Simulation summary

We ran r²SCAN+rVV10 on a freestanding sheet of orthorhombic Sb$_{2}$Se$_{3}$ [Pnma] (N = 3 layers) and found that its CBM depth below vacuum is 4.22 eV. Experimentally, Sb2Se3 (Pnma) has an electron affinity of 4.15 eV. When a substitutional antimony impurity at the germanium site (Sb$_\text{Ge}$) (next to 2 Ge and 6 Pt) in monoclinic ordered PtGe$_{0.375}$Si$_{0.625}$ [Pm] (substituted fraction x = 1/6) is calculated with r2SCAN, the average DOS within approximately ±0.4 eV of the Fermi level is 0.274 states/eV per atom. We ran PBEsol on a substitutional zinc impurity at the aluminum site (Zn$_\text{Al}$) in trigonal ordered CuGa$_{0.5}$Al$_{0.5}$O$_{2}$ [P$\bar{3}$m1] (-1.2% biaxial strain in the (0001) plane, 1/4 doping) and found that its maximum site-projected spin moment is 0.096 Bohr magnetons. We ran HSE06 on a (110)-oriented surface of orthorhombic N$_{2}$OTi$_{2}$ [Cmc2$_{1}$] (d$_{slab}$ = 20.8 Å) (remark: doubtful: the cells may differ in a second way, such as a distortion that only some of them made, so their differences needn't come from the stated change) and found that its CBM depth below vacuum is 2.44 eV. We ran LDA on cubic CIn$_{2}$NSc$_{6}$ [Fm$\bar{3}$m] and found that its average DOS within approximately ±0.4 eV of the Fermi level is 0.351 states/eV per atom. When a freestanding sheet of monoclinic ordered Sb$_{2}$S$_{1.5}$Te$_{1.5}$ [Cm] (N = 3 layers) is calculated with rev-vdW-DF2 (remark: doubtful), the CBM depth below vacuum is 5.76 eV. We ran LDA on a substitutional gallium impurity at the germanium site (Ga$_\text{Ge}$) (site 1 of 2) in monoclinic GeN$_{4}$Si$_{2}$ [Pm] (substituted fraction x = 1/4) (remark: doubtful) and found that its cell spin magnetic moment is 0.000 Bohr magnetons and its maximum site-projected spin moment is 0.000 Bohr magnetons. We ran PBE on the (001) facet of IrPd<sub>2</sub>NiGe<sub>2</sub> [P-4m2] (film thickness 19.3 Å) and found that its surface energy γ is 1.17 J/m^2. When Cu substituting for Mg in MgCdSSe [P3m1] (1 in 9) is calculated with PBEsol+D3(BJ) (remark: doubtful: it includes the strain energy of another functional's geometry), the substitution energy is 3.46 eV. When monoclinic ordered Hf$_{0.5}$Ti$_{0.25}$Zr$_{0.25}$S$_{2}$ [P2/m] is calculated with LDA, the E$_{form}$ is -1.75 eV atom⁻¹. We ran RPBE+U on corundum-type In$_{2}$O$_{3}$ and found that its computed band gap is 1.05 eV. Experiment gives it a band gap of 3.0 eV (corundum type, approximate). We ran PBEsol on a (010)-oriented surface of monoclinic ordered Ga$_{0.5}$Al$_{0.5}$P$_{0.75}$As$_{0.25}$ [Cm] (d$_{slab}$ = 3.9 Å) and found that its computed minimum vertical band gap is 2.193 eV. We ran LDA on tetragonal Ge$_{2}$Ni$_{2}$Y [I4/mmm] and found that its average DOS within approximately ±0.2 eV of the Fermi level is 0.671 states/eV per atom. We ran PBEsol on rhombohedral ordered Cd$_{0.5}$Zn$_{0.5}$Te [R3m] (remark: doubtful: it includes the strain energy of another functional's geometry) and found that its E$_{form}$ is -0.36 eV atom⁻¹. We ran PBEsol on orthorhombic ordered Zr$_{0.5}$Ti$_{0.5}$Si [Pmn2$_{1}$] and found that its average DOS within approximately ±0.4 eV of the Fermi level is 0.380 states/eV per atom. When K9Te3H2F [P-3m1] is calculated with PBEsol, the unit cell dimension a is 7.416 angstrom and the cell length c is 9.085 angstrom. We ran PBE on a (0001)-oriented surface of ilmenite CoO$_{3}$Ti (d$_{slab}$ = 4.7 Å) and found that its work function φ is 5.32 eV. We ran LDA on a sheet of SnPtS4 [P2/m] (3 layers) and found that its CBM depth below vacuum is 5.17 eV. We ran PBE on orthorhombic ordered AlP$_{0.5}$As$_{0.5}$ [Pmn2$_{1}$] and found that its computed band gap is 1.72 eV. When a neutral zirconium-on-titanium antisite (Zr$_\text{Ti}$) in trigonal N$_{3}$Ti$_{2}$Zr [P$\bar{3}$m1] (24-atom host supercell) is calculated with PBEsol, the average DOS within approximately ±0.4 eV of the Fermi level is 0.374 states/eV per atom. When a (010)-oriented surface of TiSi2-type Ge$_{2}$Ti (d$_{slab}$ = 6.4 Å) is calculated with optB88-vdW (remark: doubtful: it includes the strain energy of another functional's geometry), the surface energy γ is 1.23 J/m^2. When a (11$\bar{2}$0)-oriented surface of 211 MAX phase AlCV$_{2}$ (d$_{slab}$ = 7.2 Å) is calculated with r2SCAN (remark: doubtful: it includes the strain energy of another functional's geometry), the surface energy γ is 2.97 J/m^2. We ran PBE on TiO2-II [Pbcn] (remark: doubtful: it includes the strain energy of another functional's geometry) and found that its E$_{form}$ is -3.02 eV atom⁻¹. As measured, TiO2 (rutile, P42/mnm) has a formation enthalpy of -945 kJ/mol, or -3.26 eV/atom (298 K). We ran HSE06 on the (11-20) surface of BaAgAs [P63/mmc] (4.6 Å film) and found that its VBM depth below vacuum is 3.71 eV.